Simulation summary

the reaction Ni(EtCp)2* → Ni(cyclo[C(CHCH3)CHCHCHCH])(EtCp)* + H* on Ni/Si-terminated NiSi(111) precovered with 3.9 CH3 per nm², 1.54 nm² cell by harmonic transition-state theory on rev-vdW-DF2 (remark: this method missed its lab check on clean surfaces' barriers; any barrier to entering the layer is left out; may be too fast, as any rise to the separated fragments isn't counted) -> log10 of the reactive sticking coefficient at 300 °C, neglecting site blocking by the layer -1.2
the gas-phase protolysis Rh(hfac)(CO)2 + HI → RhI(CO)2 + Hhfac, Hhfac: hexafluoroacetylacetone (enol), hfac: hexafluoroacetylacetonate by transition-state theory with Eckart tunneling on ωB97M-V//ωB97X-D3(BJ) (remark: this method missed its lab check on rates) -> log10 of the per-collision reaction probability at 100 °C in the high-pressure limit -12.0, log10 of the per-collision reaction probability at 200 °C in the high-pressure limit -10.1, log10 of the per-collision reaction probability at 300 °C in the high-pressure limit -8.9, log10 of the per-collision reaction probability at 400 °C in the high-pressure limit -8.0
α-quartz germanium dioxide [P3<sub>1</sub>21, no. 152], interstitial Zr, lowest-energy structure on the migration pathway by r²SCAN (remark: a rival form or path lies close; not checked against measurements) -> P<sub>min</sub> (q = +4, E<sub>F</sub> at VBM), lowest principal value of the elastic dipole tensor P<sub>ij</sub> (P > 0 for expansion) -5.5 eV, intermediate principal value of the elastic dipole tensor (positive = expansive) for charge state +4, Fermi level at the VBM -0.9 eV, maximum eigenvalue of the elastic dipole tensor P<sub>ij</sub> for q = +4 and E<sub>F</sub> = E<sub>VBM</sub> (positive = expansive) 5.1 eV
reaction Al(iPr-amd)I* → AlI* + iPr-amd* on Al/Cu-terminated η2-CuAl(001) (axes b < c < a), iPr-amd: N,N'-diisopropylacetamidinate by harmonic transition-state theory on optB88-vdW//rev-vdW-DF2 (remark: the same calculation in rev-vdW-DF2 missed its lab check on barriers) -> log10 of the forward rate constant in s⁻¹ at 200 °C 1.7, log10 of the forward rate constant in s⁻¹ at 300 °C 4.0, log10 of the forward rate constant in s⁻¹ at 400 °C 5.5, log10 of the backward rate constant in site⁻¹ s⁻¹ at 300 °C and unit coverages 4.1
rutile-phase TiO<sub>2</sub>(110) without adsorbates, reaction AlMe3 → AlMe2* + Me* (dissociative adsorption), in-plane supercell area 1.15 nm² by HSE06-D3(BJ)//r²SCAN+rVV10 (remark: not checked against measurements; other bonds change too; sensitive to the slab's thickness) -> energy of reaction, from isolated reactants to product -2.10 eV
splitting of chemisorbed Al(C<sub>2</sub>H<sub>5</sub>)Cl into adsorbed Al(C<sub>2</sub>H<sub>5</sub>) and a chlorine adatom on Al-terminated Ni<sub>2</sub>Al<sub>3</sub>(10-11) by rev-vdW-DF2 (remark: this method puts whole depositions too far uphill) -> reaction energy E<sub>rxn</sub>, non-interacting separate adsorbates -0.45 eV
hexagonal lanthanum oxide [P-3m1, no. 164], pair made of a N-on-O substitution and a Si-on-La substitution, most stable geometry for each charge state by HSE06 (remark: its two charges lie on unlike sites or axes; not checked against measurements) -> ε(0/-2) − E<sub>VBM</sub> at ΔV/V = -1.5% (hydrostatic) 4.839 eV, ε(0/-2) − E<sub>VBM</sub> at ΔV/V = +1.5% (hydrostatic) 4.737 eV, Fermi level above E<sub>V</sub> at which the stable charge state changes between 0 and -2, with -2% biaxial strain in the (001) plane 5.021 eV, Fermi level above E<sub>V</sub> at which the stable charge state changes between 0 and -2, with +2% biaxial strain in the (001) plane 4.459 eV, Fermi level above E<sub>V</sub> at which the stable charge state changes between 0 and -2, for the lowest-energy defect orientation at -1% strain under uniaxial stress along [100] 4.768 eV, Fermi level above E<sub>V</sub> at which the stable charge state changes between 0 and -2, for the lowest-energy defect orientation at +1% strain under uniaxial stress along [100] 4.745 eV
acetylacetonate dissociation into CH<sub>3</sub>CCHC(CH<sub>3</sub>)O and O on the Co/Si-terminated (110) surface of CoSi<sub>2</sub>, acac: acetylacetonate by optB88-vdW//rev-vdW-DF2 (remark: the same calculation in rev-vdW-DF2 missed its lab check) -> activation energy from the adsorbed reactant 0.59 eV
amorphous mixed oxide of indium, gallium and zinc in the atomic proportions 10:1:1, O atom (bonded to 3 In; 2.84 Å from the defect) at an O vacancy (charge +2; the missing O was bonded to 4 In; nearest metals In at 2.1 Å, In at 2.2 Å, In at 2.5 Å, In at 2.6 Å and Zn at 3.4 Å) by HSE06 on r²SCAN geometries (remark: such values missed their lab check; a learned potential made the glass) -> ¹⁷O C_Q 5.71 MHz
tantalum hemicarbide (Ta<sub>2</sub>C) [P-3m1, no. 164], K diffusing by the vacancy mechanism, substitutional on the Ta site, paired with V_Ta by optB86b-vdW on r²SCAN geometries (remark: not checked against measurements; activation energies built on it missed their lab check) -> activation energy for migration within the (001) plane 4.79 eV, upper limit on the migration energy for diffusion in all three dimensions 7.31 eV, energy of the highest solute–vacancy exchange transition state above the lowest-energy solute–vacancy pair 2.82 eV
corundum (alumina), pair made of a La-on-Al substitution and an Y-on-Al substitution, most stable geometry for each charge state by r²SCAN (remark: the supercell may bias an open shell's anisotropy; not checked against measurements) -> biaxial strain coefficient of the formation energy ((001) plane, tensile strain positive) in charge state +1, Fermi energy at the valence-band maximum -929 meV/%, dE_f/dε for uniaxial stress ∥ [100] (ε > 0 in tension, q = +1, E<sub>F</sub> = E<sub>VBM</sub>, min. over orientations) -354 meV/%, max ∂E<sub>form</sub>/∂ε for [100] uniaxial stress, tension positive, maximum taken over orientations, charge state q = +1, ε<sub>F</sub> = VBM -313 meV/%
subsurface interstitial B under the Mo(100) surface, 1.3 B atoms/nm², most stable site 2.15 to 4.3 Å deep by rev-vdW-DF2 -> maximum host-atom displacement 0.56 Å, host-lattice strain energy 1.79 eV
ferroelectric orthorhombic hafnium oxide, pair made of an Al-on-Hf substitution and a Ti-on-Hf substitution, most stable geometry for each charge state by DD-r²SCAN (remark: the pair may not be bound; not checked against measurements) -> Ω<sub>rel</sub> for q = -3 with E<sub>F</sub> at the valence-band maximum 3.7 Å3, relaxation volume in charge state -3 with the Fermi level at the conduction band minimum -1.8 Å3
monoclinic zirconia, Tc-on-Zr substitution, charge -3, spin 1, about C1 symmetry, nucleus: O with 1 Tc at 1.98 Å and 2 Zr at 1.99 to 2.11 Å, 1.98 Å from the atom with the most spin by HSE06 (remark: this charge is never the stable one; the ground state is unsure) -> site-projected net spin of p character (PAW sphere) 0.046 electrons
In-Ga-O in the amorphous phase (In:Ga at. ratio 1:1), In atom (bonded to 5 O at 2.02 to 2.54 Å), quenched sample no. 5, free of defects by r²SCAN (remark: such values missed their lab check, which had only other elements; a learned potential made the glass) -> ¹¹⁵In nuclear quadrupole coupling constant (C_Q) -292 MHz, asymmetry parameter η of the electric field gradient tensor 0.88
Au(111) (clean surface), Si atom (in C3H9Si; bonded to 3 C, and to Au of the surface) of the adsorbed product of the step SiMe3(NMe2) → SiMe3* + NMe2*, adsorbed at a surface density of 0.86 × 10¹⁴ per cm² by r²SCAN+rVV10 (remark: the real surface's full reconstruction is left out; the product may have lower forms) -> Si–C bond length 1.87 Å, interatomic distance of the Si-Au bond (adsorbate to substrate) 2.40 Å, Δz above the uppermost heavy atom of the adsorbate-free surface 2.6 Å
HN(CH<sub>3</sub>)<sub>2</sub> adsorbed on the Al/Ru-terminated RuAl(110) surface by RPBE//rev-vdW-DF2 (remark: the same calculation in rev-vdW-DF2 missed its lab check) -> adsorption energy, with more negative values meaning stronger binding -0.46 eV, reaction energy to form it from the gases CH<sub>4</sub>, NH<sub>3</sub> and H<sub>2</sub> 1.73 eV
bare GaN(10-10), surface N atom (bonded to 3 Ga, and to Ta of the adsorbate; 0.1 Å above the adsorbate-free surface's top heavy atom; one of 2 alike) beside intact adsorbed TaCl5, coverage 1.01 per nm² by r²SCAN ΔSCF on r²SCAN+rVV10 geometries (remark: its lab check passed, but had no case like this; partly dissociated, with a bond stretched by over 18%) -> BE(N 1s) relative to E<sub>vac</sub> of the surface prior to adsorption (single-line experimental calibration) 402.04 eV, N 1s CLS relative to the substrate component 0.25 eV, initial-state term of ΔE<sub>B</sub>(N 1s) relative to the substrate line 0.37 eV, final-state (screening) contribution to the N 1s binding energy shift from the substrate line -0.12 eV
amorphous mixed oxide of indium, gallium and zinc in the atomic proportions 1:2:1, Zn atom (bonded to 4 O; 2.96 Å from the defect) at interstitial H (charge -1; as H on metal; nearest metals Ga at 1.6 Å, Ga at 2.7 Å, Zn at 2.7 Å, Zn at 3.0 Å and Zn at 3.3 Å) by LAK on r²SCAN geometries (remark: such values missed their lab check; a learned potential made the glass; usually not the lowest form at this charge) -> ⁶⁷Zn quadrupole coupling constant (C_Q) 18.9 MHz
Rh(111) (clean), band of the symmetric Rh-Ti stretch of Ti bonded to two Cl and four Rh (mixed with the symmetric Ti-Cl stretch of Cl bonded to Rh and Ti; one mode per cell) at the reacting site after the step TiCl3* → TiCl2* + Cl* (earlier: TiCl4 dissociates at its bond to Cl), 1.0 nm² per periodic cell by rev-vdW-DF2 (remark: such values missed their lab check in r2SCAN+rVV10; the product may have lower forms) -> band position (harmonic approximation) 329 cm⁻¹
gas-phase formation of Zr(OH)<sub>3</sub>Cl and HCl from Zr(OH)<sub>2</sub>Cl<sub>2</sub> and H<sub>2</sub>O by protonolysis by CCSD(T)//ωB97X-D3(BJ) (remark: the same calculation in ωB97M-V missed its lab check on activation energies; the saddle lies below the separated products; its basis overbinds saddles with such heavy atoms, so the barrier is probably too low) -> ΔH‡(298 K) relative to separated reactants on the singlet surface 20.4 kJ/mol
amorphous In-Ga oxide (In:Ga = 1:5), O atom (bonded to 1 In and 2 Ga; 3.06 Å from the defect) at interstitial H (charge -1; as H on metal; nearest metals Ga at 1.5 Å, Ga at 2.7 Å, Ga at 2.9 Å, In at 3.2 Å and Ga at 3.3 Å) by HSE06 on r²SCAN geometries (remark: such values missed their lab check; a learned potential made the glass; usually not the lowest form at this charge; includes a lasting rearrangement of the glass) -> ¹⁷O C_Q 3.93 MHz
bare NiAl(110) surface, ordered monolayer of the thiol C6H5F9S (R-SH → RS* + ½ H2, R = 1H,1H,2H,2H-perfluorohexyl), surface density 3.46 molecules per nm², 2 in each cell by optB88-vdW on rev-vdW-DF2 geometries (remark: this kind of calculation missed its lab check; such changes were mostly too negative; noisy by about 0.05 eV) -> Φ<sub>coated</sub> − Φ<sub>uncoated</sub> 0.10 eV
rutile tin dioxide [P4<sub>2</sub>/mnm, no. 136], Co-on-Sn substitution, overall spin moment 1 μB when the defect charge is 0, 2 μB when it is -1, metastable arrangement when it is -1 by HSE06 + one-dimensional multiphonon theory (remark: a lower electronic state was found; other routes probably dominate; such values missed their lab check badly, and real capture can be far faster) -> direct multiphonon hole capture cross-section at 300 K, charge state -1 8.4e-19 cm², direct multiphonon hole capture cross-section at 150 K, charge state -1 1e-18 cm², direct multiphonon hole capture cross-section at 450 K, charge state -1 9.9e-19 cm², direct multiphonon rate coefficient for hole capture at T = 300 K into the defect with initial charge q = -1 8.3e-12 cm³/s, thermal activation energy of σ<sub>p</sub> near 300 K, hole capture by the defect in charge state -1 0.00 eV
fluorinated bixbyite In2O3(111), with 3.4 F per nm², ligand transfer F* + SnCl4 → Cl* + SnFCl3, which hands Cl to a top In atom (originally bonded to 3 O and 3 F), 1.78 nm² cell by r²SCAN+rVV10 -> r(Cl-In) at the TS, bond formed 2.69 Å, r(Sn-F) at the TS, bond formed 2.06 Å, Sn-Cl separation at the saddle point (bond broken in the reaction) 2.63 Å, lower bound on the magnitude of the transition-state imaginary frequency 30 cm⁻¹
6-fold site of α-AlF<sub>3</sub>(01-12), ligand transfer F* + HI → I* + HF, which hands I to a top Al atom (originally bonded to 6 F), 1.92 nm² slab cell by ωB97M-V//r²SCAN+rVV10 (remark: r2SCAN+rVV10 missed its lab check on barriers; a higher saddle may lie on the way; the barrier may be largely the molecule's release from another site) -> E(TS) − E(adsorbed state) 1.07 eV, saddle-point energy relative to the separated reactants 0.27 eV, reverse barrier from the adsorbed products 1.29 eV, effective activation energy E<sub>a</sub>,eff (largest uphill climb from any state to a later one, desorption included) 1.47 eV
amorphous mixed oxide of indium, gallium and zinc in the atomic proportions 2:3:1, Ga atom (neighbours O at 1.82, 1.85, 1.88 and 1.88 Å; nearest metal Ga at 3.06 Å; 2.41 Å from the defect) at interstitial H (charge +1; as a hydroxyl; nearest metals Ga at 2.4 Å, Ga at 2.6 Å, In at 2.7 Å, Ga at 2.8 Å and Ga at 3.0 Å) by r²SCAN (remark: such values missed their lab check; a learned potential made the glass) -> NQCC C_Q for Ga-71 -14.6 MHz, asymmetry parameter η of the electric field gradient tensor 0.61
calcium fluoride (CaF<sub>2</sub>) [Fm-3m, no. 225], migration of the In<sub>Ca</sub>–Vac<sub>Ca</sub> pair, path: the lowest for long-range travel, charge -1 by r²SCAN (remark: a rival form or path lies close; not checked against measurements) -> diffusion barrier at -1.5% volume change under isotropic (hydrostatic) strain 2.627 eV, diffusion barrier at +1.5% volume change under isotropic (hydrostatic) strain 2.326 eV, diffusion barrier with -2% equibiaxial strain applied in the (001) plane (most favourable orientation) 2.609 eV, diffusion barrier with +2% equibiaxial strain applied in the (001) plane (most favourable orientation) 2.117 eV, minimum hopping barrier among orientations at ε = -1% under uniaxial stress σ ∥ [110] 2.443 eV, minimum hopping barrier among orientations at ε = +1% under uniaxial stress σ ∥ [110] 2.407 eV
bare Si(100)-p(2×2) with buckled dimers, reaction SiH2Cl2 → SiH2Cl* + Cl* (dissociative adsorption), A<sub>cell</sub> = 1.18 nm² by transition-state theory on HSE06-D3(BJ)//r²SCAN+rVV10 (remark: r2SCAN+rVV10 missed its lab check on barriers; a barrierless path may exist) -> log10 of the reaction rate per free site (s⁻¹) from the gas phase at 1 Torr and 400 °C 4.3, common logarithm of the rate coefficient in s⁻¹ for reaction from the adsorbed state at T = 100 °C 11.2, common logarithm of the rate coefficient in s⁻¹ for reaction from the adsorbed state at T = 200 °C 11.3, common logarithm of the rate coefficient in s⁻¹ for reaction from the adsorbed state at T = 300 °C 11.4, common logarithm of the rate coefficient in s⁻¹ for reaction from the adsorbed state at T = 400 °C 11.4
tantalum trialuminide (TaAl<sub>3</sub>) [I4/mmm, no. 139], D0₂₂, [110] uniaxial compression, all other stress components zero by r²SCAN -> length of the most stretched Al–Al bond at 0% compressive strain 2.710 Å, length of the most stretched Al–Al bond at 0.8% compressive strain 2.712 Å, length of the most stretched Al–Al bond at 2% compressive strain 2.715 Å, length of the most stretched Al–Al bond at 4% compressive strain 2.720 Å, length of the most stretched Al–Al bond at 6% compressive strain 2.724 Å, length of the most stretched Al–Al bond at 8% compressive strain 2.730 Å
amorphous mixed oxide of indium, gallium and zinc in the atomic proportions 3:1:2, O atom (of a hydroxyl; neighbours In at 2.12 Å (which has 5 O), In at 2.14 Å (5 O); H at 0.981 Å; 0.98 Å from the defect) at interstitial H (charge +1; as a hydroxyl; nearest metals In at 2.6 Å, In at 2.7 Å, In at 2.7 Å, Zn at 2.9 Å and Ga at 3.0 Å), broadening of 1 eV, energy axis shifted so the ZnO peak matches experiment by r²SCAN with half a core hole (remark: not checked against measurements; a learned potential made the glass; the structure isn't a minimum in HSE06) -> maximum cross-section σ<sub>max</sub> of the 1st of 3 O K-edge absorption peaks 0.74 Mb, O K-edge absorption cross section at the 2nd of 3 peaks 1.32 Mb, photoabsorption cross-section σ at the 3rd of 3 O K-edge peaks 0.49 Mb
gallium arsenide (GaAs), pair made of a Si-on-As substitution and a Zn-on-Ga substitution, charge -1, spin 1/2, about C3v symmetry, nucleus: As with 4 Ga at 2.45 to 2.46 Å, 8.05 Å from the atom with the most spin, mean of 3 alike by PBEsol on HSE06 geometries -> C<sub>Q</sub>(⁷⁵As) -3.80 MHz, atomic spin population (Voronoi partitioning) 0.013 electrons